HSE06 on r²SCAN geometries run on amorphous oxide with a metal composition of In:Ga:Zn = 2:3:1, In atom (bonded to 5 O; 2.83 Å from the defect) at an O vacancy holding two H (charge +2; as one H on metal and a hydroxyl; the missing O was bonded to 2 In, 1 Ga and 1 Zn; nearest metals Ga at 1.8 Å, In at 2.2 Å, Zn at 2.5 Å, In at 2.5 Å and In at 3.6 Å) (remark: such values missed their lab check, which had only other elements; a learned potential made the glass) finished: ¹¹⁵In quadrupolar coupling constant C_Q = 303 MHz
HSE06 on r²SCAN geometries run on amorphous In-Ga-Zn oxide (In:Ga:Zn = 3:1:1), In atom (bonded to 5 O; to 6 O without the defect; 2.47 Å from the defect) at an O vacancy (charge +2; the missing O was bonded to 3 In and 1 Ga; nearest metals Ga at 2.1 Å, In at 2.5 Å, In at 2.5 Å, In at 2.7 Å and In at 3.3 Å) (remark: such values missed their lab check, which had only other elements; a learned potential made the glass) finished: ¹¹⁵In quadrupolar coupling constant C_Q = -205 MHz
r2SCAN run on InGaZnO4 (amorphous, low density, 4.75 g/cm³), In atom (bonded to 5 O at 2.07 to 2.17 Å), defect-free, melt-quenched sample 5 (remark: such values missed their lab check, which had only other elements; a learned potential made the glass) finished: ¹¹⁵In quadrupolar coupling constant C_Q = 115 MHz, η_Q = 0.34
HSE06 on r²SCAN geometries run on indium zinc oxide (amorphous, 2 In per 1 Zn), In atom (bonded to 6 O; 3.94 Å from the defect) at interstitial H (charge +1; as a hydroxyl; nearest metals In at 2.6 Å, Zn at 2.6 Å, In at 2.7 Å, In at 3.1 Å and In at 3.2 Å) (remark: such values missed their lab check, which had only other elements; a learned potential made the glass; includes a lasting rearrangement of the glass; the sign means little, as η is near 1) finished: ¹¹⁵In quadrupolar coupling constant C_Q = -193 MHz